Computed values

[HISS] V_Ge near the HfO2/Ge(001) interface, 1.8 Å inside the Ge at interface 1, the upper (001) face against HfO2, a site bonded to 4 Ge, Fermi level at Ge VBM, with Ge as reservoir (remark: one site in one model; includes a wider rearrangement of the stack; not converged with the cell's size; not checked against measurements): formation energy for a defect charge of +1 = -1.27 eV, formation energy for a defect charge of 0 = 1.13 eV, formation energy for a defect charge of -1 = 1.40 eV, formation energy for a defect charge of -2 = 2.02 eV, formation energy for a defect charge of -3 = 4.55 eV, formation energy for a defect charge of -4 = 5.99 eV
[RPBE//r2SCAN+rVV10] H/Si(110), reaction GeH3SiH3(g) + H* → GeH3* + SiH4(g) (exchange with a surface group; the molecule's Ge atom gives one of its own H atoms to the leaving group, and takes the surface's) at a surface Si atom, 1.25 nm² surface cell (remark: not checked against measurements; the saddle covers only part of the step): E(TS) − E(adsorbed reactants) = 1.51 eV, TS energy relative to isolated reactants = 1.63 eV, E(TS) − E(adsorbed products) = 1.45 eV, effective barrier with desorption included (largest climb from any state to a later one along the reaction path) = 1.63 eV
[r2SCAN+rVV10] SiO2(101) (α-cristobalite, 4.9 single silanols/nm²), band of the bend of OH bonded to Si (mixed with the Si-O stretch of OH bonded to Si; the higher in wavenumber of 2 such; one mode per cell) at the reacting site before the step O-SiH2I* + H2O → O-SiH2(OH)* + HI (earlier: SiH2I2 binds at O-H and loses I as HI), 1.6 nm² supercell (remark: not checked against measurements): IR intensity per cell from the dynamic dipole normal to the surface = 160 km/mol
[PBE0-D3(BJ)//ωB97X-D3(BJ)] precursor complex in the gas-phase ligand metathesis of WCl5 with Ga(CH3)3 giving W(CH3)Cl4 and Ga(CH3)2Cl, spin doublet (remark: not checked against measurements; strong spin-orbit coupling is left out): relative enthalpy ΔH at 298 K (isolated reactants taken as zero) = -24.9 kJ/mol